DFT results

PET-OMAD-S (machine-learned potential) run on monoclinic ordered SnS1.5Te0.25Se0.25 [Cm] finished: S-wave velocity of the polycrystalline material = 2.220 km/s, Debye temperature derived from elastic moduli = 252.7 K
rigid-ion Morse (force field) run on triclinic ordered Li2Si1.5Ge0.5O5 [P1] finished: S-wave velocity of the polycrystalline material = 3.854 km/s, Debye temperature derived from elastic moduli = 558.8 K
PET-OMAD-S+D3(BJ) (machine-learned potential) run on triclinic ordered Cs0.5K1.5Se2.5S0.5 [P1] finished: S-wave velocity of the polycrystalline material = 1.758 km/s, Debye temperature derived from elastic moduli = 191.9 K
MACE-MPA-0 (machine-learned potential) run on rhombohedral ordered MgSi0.5Ge0.5O3 [R3] finished: S-wave velocity of the polycrystalline material = 4.975 km/s, Debye temperature derived from elastic moduli = 775.0 K
EAM (force field) run on monoclinic CoNiPdPt [Pm] finished: S-wave velocity of the polycrystalline material = 2.103 km/s, Debye temperature derived from elastic moduli = 301.2 K
MACE-MPA-0 (machine-learned potential) run on trigonal Ba2O9SrZr3 [P-3m1] finished: S-wave velocity of the polycrystalline material = 3.857 km/s, Debye temperature derived from elastic moduli = 515.5 K
SevenNet-l3i5 (machine-learned potential) run on trigonal BiO6SbSr [P312] finished: S-wave velocity of the polycrystalline material = 2.479 km/s, Debye temperature derived from elastic moduli = 327.3 K
EAM (force field) run on monoclinic AgFe3Ni2Pt6 [C2/m] finished: S-wave velocity of the polycrystalline material = 1.918 km/s, Debye temperature derived from elastic moduli = 272.1 K
GFN1-xTB (tight binding) run on orthorhombic ordered AlP0.25As0.75 [Pmm2] finished: S-wave velocity of the polycrystalline material = 2.950 km/s, Debye temperature derived from elastic moduli = 352.9 K
PET-MAD-S 1.6 (machine-learned potential) run on cubic N3OV4 [Pm-3m] finished: S-wave velocity of the polycrystalline material = 3.348 km/s, Debye temperature derived from elastic moduli = 546.9 K
GGA-PBE run on tetragonal ordered Ta0.5Nb0.5Te4 [P422] finished: S-wave velocity of the polycrystalline material = 1.692 km/s, Debye temperature derived from elastic moduli = 178.9 K
MACE-MPA-0 (machine-learned potential) run on In2AlGaO6 [Cm] finished: S-wave velocity of the polycrystalline material = 3.243 km/s, Debye temperature derived from elastic moduli = 464.7 K
PET-OMat-S+D3(BJ) (machine-learned potential) run on triclinic ordered RbAuI0.5Cl2.5 [P1] finished: S-wave velocity of the polycrystalline material = 1.057 km/s, Debye temperature derived from elastic moduli = 112.3 K
GGA-PBE run on In4P3N [P-43m] finished: S-wave velocity of the polycrystalline material = 2.546 km/s, Debye temperature derived from elastic moduli = 295.4 K
GGA-PBE run on orthorhombic ordered Al0.75In0.25P0.25As0.75 [Pmm2] finished: S-wave velocity of the polycrystalline material = 3.106 km/s, Debye temperature derived from elastic moduli = 355.5 K
CHGNet 0.3.0 (machine-learned potential) run on Mn2SeSO8 [Amm2] finished: S-wave velocity of the polycrystalline material = 2.276 km/s, Debye temperature derived from elastic moduli = 319.7 K
rVV10 run on TeSe5 [C2] finished: S-wave velocity of the polycrystalline material = 1.670 km/s, Debye temperature derived from elastic moduli = 181.8 K
GGA-PBE run on orthorhombic InN3ScY [Imm2] finished: S-wave velocity of the polycrystalline material = 3.961 km/s, Debye temperature derived from elastic moduli = 555.4 K
GFN1-xTB (tight binding) run on cubic ordered InAs0.25P0.75 [P-43m] finished: S-wave velocity of the polycrystalline material = 2.123 km/s, Debye temperature derived from elastic moduli = 237.0 K
GGA-PBE run on monoclinic NaO2Sb [C2/c] finished: S-wave velocity of the polycrystalline material = 1.968 km/s, Debye temperature derived from elastic moduli = 257.3 K
PET-MAD-S 1.6 (machine-learned potential) run on trigonal ordered Cs0.5K0.5Na4Ba [P3m1] finished: S-wave velocity of the polycrystalline material = 1.377 km/s, Debye temperature derived from elastic moduli = 124.5 K
GGA-PBEsol run on monoclinic AlIn3N6Sc2 [Cm] finished: S-wave velocity of the polycrystalline material = 3.150 km/s, Debye temperature derived from elastic moduli = 435.9 K
MACE-MPA-0 (machine-learned potential) run on monoclinic BiO4PSe4Ta2 [Cm] finished: S-wave velocity of the polycrystalline material = 1.551 km/s, Debye temperature derived from elastic moduli = 182.9 K
MACE-MPA-0 (machine-learned potential) run on orthorhombic HgKO2Rb [Cmcm] finished: S-wave velocity of the polycrystalline material = 1.704 km/s, Debye temperature derived from elastic moduli = 195.5 K